Ga2La4N (I4/mmm) / r²SCAN / ωp 2.31 eV / root mean square (RMS) electron velocity on the Fermi surface 3.23 ×10⁵ m/s / electrical resistivity times electron MFP 32.5 ×10⁻¹⁶ Ω m² / minimum plasma frequency 1.72 eV / maximum Drude plasma frequency 3.19 eV / ρλ product along the best axis 19.1 ×10⁻¹⁶ Ω m²
Rh5CrMg2B2 (P4/mbm) / r²SCAN / largest spin magnetic moment in an atom-centered sphere 2.85 Bohr magnetons / energy difference E_non-AM − EAM between the most stable non-altermagnetic and altermagnetic orders -109 meV per magnetic atom
Sc8AsSe3S4 (R-3m) / r²SCAN / bulk modulus B 96 GPa
Zn4Ag3Mg (Immm) / r²SCAN / C44 53.9 GPa / C55 50.3 GPa / C66 53.4 GPa
Ca2FeSbO6 (P21/m) / HSE06 / calculated energy band gap 3.67 eV
C8H18Cu3N12O6S2 (P-1) / r2SCAN+rVV10 / bulk modulus B 14 GPa
ZnLa6Sb2 (P-62m) / r2SCAN+rVV10 / average QTAIM charge of La 0.90 e / average QTAIM charge of Zn -1.69 e / average QTAIM charge of Sb -1.84 e
HgCd2PuO6 (P1) / r2SCAN+U / magnetization M 0.20 μB/atom